DFT results

- tetragonal Ge3Si7 in I-4m2, neutral vacancy on the Si sublattice (VSi) (site 4 of 4), 50-atom cell, Si-rich: HSE06 hybrid DFT (remark: doubtful: it includes the strain energy of another functional's geometry) formation energy 3.28 eV
- hexagonal V2CrB6 in P6/mmm: rMS-RPBEl computed band gap 0.00 eV
- orthorhombic TaWMo2(010) surface in Imm2, 4.5 Å film: DFT (PBEsol) work function 4.58 eV
- trigonal V4Au2CN in P-3m1: HSE06 hybrid DFT computed band gap 0.00 eV
- angelellite (Fe4As2O11), neutral vacancy on the Fe sublattice (VFe) (site 2 of 2), 34-atom cell: HSE06 hybrid DFT (remark: not the ground state) computed widest gap near the Fermi level 1.275 eV, computed gap between filled and empty levels 1.275 eV, net spin moment of the cell 32 μB, largest spin moment on one atom 4.153 μB
- orthorhombic SrCrMn2F8 in Cmmm: HSE06 hybrid DFT (remark: not the ground state) formation energy -3.12 eV per atom
- monoclinic Sr3Ag3Zn8 in C2/m, substitutional Al impurity at the Zn site (AlZn) (5-fold site), 1 in 16: r²SCAN+D4 density of states within about 0.4 eV of the Fermi level 0.428 states/eV per atom
- trigonal Cu3Al2GaTe6 in P31m: DFT (PBEsol) volume 27.0 Å³ per atom
- monoclinic Sc3Au2Al2Zn2 in Cm: r2SCAN meta-GGA formation energy -0.65 eV per atom
- orthorhombic lead chloride(110) surface, 7.2 Å film: DFT-LDA electron affinity 3.58 eV
- hexagonal VW2CN2 in P-6m2, substitutional Zr impurity at the W site (Zr_{W}), 1 in 8: HSE06 hybrid DFT substitution energy -1.77 eV
- triclinic TlMo2O2Cl7 in P-1, substitutional Sc impurity at the Mo site (ScMo) (5-fold site), 1 in 8: DFT (PBEsol) substitution energy -1.32 eV
- monoclinic ZrTi2PdSi4 in Pm, substitutional Ge impurity at the Si site (GeSi) (next to 2 Pd, 2 Si and 4 Ti), 12.5% Ge: r2SCAN meta-GGA density of states within about 0.4 eV of the Fermi level 0.462 states/eV per atom
- trigonal RbK5P2 in P3m1: HSE06 hybrid DFT volume 36.1 Å³ per atom
- tetragonal CsK2AsO4(100) surface in I-42m, 6.4 Å film: r²SCAN+D3(BJ) surface energy 0.44 J/m²
- Cu2ZnSnSe4 in I-42m, Au substituting for Cu, 1 in 8: HSE06 hybrid DFT computed gap between filled and empty levels 0.497 eV